compound  symmetry  case  functional  remark  result
HCP Re (0001)/BCC Mo (110) heterostructure  -  layers listed bottom to top, 15:14 commensurate supercell, up to 0.7% strain, close-packed directions misaligned by 11° between successive crystals  LAK + Landauer transport  the same calculation in r2SCAN missed its lab check; an idealized interface  specific resistance 0.877 fΩ m²; mean electron reflection probability (incident from the lower Re) 59.1 %; mean electron reflection probability (incident from the upper Mo) 46.0 %; Landauer conductance per area 0.5995 ×10¹⁵ S/m²
Ni(EtCp)2 adsorbed on Ni-terminated δ-Ni2Si(100) (axes b < a < c) precovered with 22.9 Ni per nm²  -  A = 1.57 nm²  rev-vdW-DF2  -  shortest bond from adsorbate C to surface Ni 2.02 Å; longest C-C bond length within the adsorbate 1.53 Å; longest Ni-C bond length within the adsorbate 2.25 Å
two-atom system of uncharged Kr and I in free space  -  head-on approach along the lowest potential curve found, at the stated c.m. energy  scalar-relativistic Hartree-Fock  not checked against measurements  distance of closest approach (at 1 eV) 2.755 Å; distance of closest approach (at 3 eV) 2.380 Å; distance of closest approach (at 10 eV) 1.975 Å; distance of closest approach (at 30 eV) 1.609 Å; distance of closest approach (at 100 eV) 1.253 Å; distance of closest approach (at 300 eV) 0.955 Å
gas-phase reaction TiCp(NMe2)3 → Ti(NMe2)3 + Cp  -  -  r2SCAN-D4//PBE0-D3(BJ)  not checked against measurements  bond dissociation enthalpy at 298 K 332.7 kJ/mol
amorphous InGaO_x (In/Ga = 1/5)  -  O atom (neighbours Ga at 1.91 Å (which has 4 O), Ga at 1.97 Å (4 O), Ga at 2.10 Å (4 O); 1.66 Å from the defect) at an O vacancy (charge +1; the missing O was bonded to 3 Ga; nearest metals Ga at 1.8 Å, Ga at 1.8 Å, Ga at 2.0 Å, Ga at 3.3 Å and Ga at 3.5 Å)  LAK on r2SCAN geometries  a learned potential made the glass; this form is never the stable one in HSE06  net s spin on the atom (in its PAW sphere) 0.010 electrons; net p spin on the atom (in its PAW sphere) 0.053 electrons
amorphous In-Ga-Zn oxide (In:Ga:Zn = 1:2:1)  -  In atom (neighbours O at 2.08, 2.09, 2.16, 2.18 and 2.25 Å; nearest metal Ga at 3.18 Å; 4.52 Å from the defect) at an O vacancy (charge +1; the missing O was bonded to 1 In, 2 Ga and 1 Zn; nearest metals Ga at 1.8 Å, In at 1.9 Å, Ga at 2.5 Å, Zn at 2.6 Å and Ga at 3.8 Å)  r²SCAN  a learned potential made the glass; this form is never the stable one in HSE06  net s spin on the atom (in its PAW sphere) 0.003 electrons; net p spin on the atom (in its PAW sphere) 0.001 electrons; net d spin on the atom (in its PAW sphere) 0.000 electrons
two-atom system of uncharged Zn and Zr in free space  -  most stable electronic state found, E = 0 for the dissociated atoms  scalar-relativistic PBE0  not checked against measurements  interaction energy (2.2 Å apart) 0.478 eV; interaction energy (2.4 Å apart) -0.231 eV; interaction energy (2.6 Å apart) -0.506 eV
gaseous Cr(CO)5  -  name: pentacarbonylchromium  r2SCAN-D4//ωB97X-D3(BJ)  not checked against measurements; the double hybrid and the other functionals disagree  vertical electron affinity 2.05 eV
TiC  Fm3̄m  platinum diffusion via vacancies, occupying the C lattice site, associated with a missing C atom  PBEsol on r2SCAN geometries  not checked against measurements; activation energies built on it missed their lab check  migration barrier (in all three dimensions) 2.71 eV; top of the highest hop in which the guest moves (above the lowest guest-vacancy pair) 0.79 eV
N-site Sb substitutional in a freestanding hexagonal BN sheet  -  -  HSE  depends on the cell's size; a lower bound, as the guest's own compounds aren't counted; not checked against measurements  formation energy when neutral (B-rich, with Sb from solid Sb) 3.63 eV; formation energy when neutral (N-rich, with Sb from solid Sb) 6.30 eV
rhombohedrally stacked H-MoTe₂ bilayer (AbA/BcB from bottom to top)  -  under +4% biaxial strain, stacking listed bottom to top, anions in uppercase  r2SCAN+rVV10  not checked against measurements  valence band maximum relative to the vacuum above (at Γ) -4.860 eV; share of the valence band maximum on layer 1 from the bottom 46 %; share of the valence band maximum on layer 2 from the bottom 54 %; conduction band minimum relative to the vacuum above (at K) -4.459 eV; share of the conduction band minimum on layer 1 from the bottom 100 %; share of the conduction band minimum on layer 2 from the bottom 0.00 %
homogeneous gas reaction Ga(C₂H₅)₃ + OH → Ga(CH₃CH)(C₂H₅)₂ + H₂O (abstraction route)  -  -  PW6B95-D3(BJ)//ωB97X-D3(BJ)  -  reaction enthalpy at 298 K -99.6 kJ/mol